DFT results

Task: estimate the r²SCAN result for V2Pd4Cu (Immm).
Answer: ΔE_f -0.26 eV per atom